| Formula | System | Method | Remark | Result |
|---|---|---|---|---|
| wurtzite BeO | substitutional As on the O site (AsO), in the q = -1 charge state | PBEsol | - | on-site force constant of As (softest direction) 27.5 eV/Å²; on-site force constant of As (intermediate direction) 27.5 eV/Å²; on-site force constant of As (stiffest direction) 27.7 eV/Å² |
| 5-atom Co nanocluster on adsorbate-free beta-Si3N4(0001) | most stable three-dimensional or standing geometry | r2SCAN+rVV10 | an atom lies within the surface; the surface is metastable, as it has a lower form | shortest Co-Co distance within the cluster 2.37 Å; shortest distance to a surface N atom 1.93 Å; net Bader charge on the cluster 2.34 e; net Hirshfeld spin moment on the cluster 6.5 μB; adhesion energy against the free cluster frozen in this shape (positive if bound) 14.20 eV |
| splitting of SiH3SiH2SiH2* into SiH2SiH2* and SiH3* on the silicon-terminated (021) face of ZrSi2 (c the shortest axis, b the longest) | - | harmonic transition-state theory on r2SCAN+rVV10//rev-vdW-DF2 | the same calculation in rev-vdW-DF2 missed its lab check on barriers | log10 of the forward rate constant in s⁻¹ (200 °C) 7.6; log10 of the forward rate constant in s⁻¹ (300 °C) 8.5; log10 of the forward rate constant in s⁻¹ (400 °C) 9.1; log10 of the backward rate constant in s⁻¹ (300 °C, per site at unit coverages) -6.6 |
| isolated neutral Ar–Ar atom pair | lowest state identified, spin-unrestricted SCF | scalar-relativistic r2SCAN | - | net number of unpaired spins (2 Å apart) 0.00; net number of unpaired spins (2.2 Å apart) 0.00; net number of unpaired spins (2.4 Å apart) 0.00; net number of unpaired spins (2.6 Å apart) 0.00; net number of unpaired spins (2.8 Å apart) 0.00; net number of unpaired spins (3 Å apart) 0.00 |
| MgO | substitutional Au on the Mg site (AuMg), charge state -1, free-carrier scattering neglected | PBEsol (partly with r2SCAN force constants) + T-matrix and Boltzmann transport | the same calculation in r2SCAN missed its lab check on dopants that give free carriers; the defect's scattering is probably a little low; may not be converged in the phonon mesh | threshold defect concentration (lowering the lattice thermal conductivity at 300 K by 10%) 1.9e+19 cm⁻³; threshold defect concentration (lowering the lattice thermal conductivity at 300 K by 50%) 2.4e+20 cm⁻³ |
| amorphous ternary oxide containing indium and gallium in a mole ratio of 1 to 2 | Ga atom (bonded to 5 O; to 6 O without the defect; 3.74 Å from the defect) at an O vacancy (charge 0; the missing O was bonded to 1 In and 2 Ga; nearest metals Ga at 1.6 Å, Ga at 1.8 Å, In at 2.2 Å, Ga at 3.2 Å and Ga at 3.5 Å) | r²SCAN | such values missed their lab check; a learned potential made the glass | quadrupole coupling C_Q of ⁷¹Ga -22.1 MHz; field-gradient asymmetry η 0.82 |
| CH3NC(CH3)NCH2 adsorbed on δ-Ni2Si(100) (b < a < c setting) with Ni termination | - | RPBE//rev-vdW-DF2 | the same calculation in rev-vdW-DF2 missed its lab check on binding energies | harmonic free energy of adsorption at 10 Pa (200 °C) 0.00 eV; harmonic free energy of adsorption at 10 Pa (300 °C) 0.30 eV; harmonic free energy of adsorption at 10 Pa (400 °C) 0.59 eV |
| AlH2Cl/γ-TiAl(110) (Al-terminated) | - | r2SCAN+rVV10//rev-vdW-DF2 | the same calculation in rev-vdW-DF2 missed its lab check; a bond is so stretched that an adsorbate may be little more than its pieces; the slab's lower magnetic state isn't used | adsorption energy (negative if bound) -2.36 eV; formation energy (against Al(s), HCl(g) and H2(g)) -2.46 eV |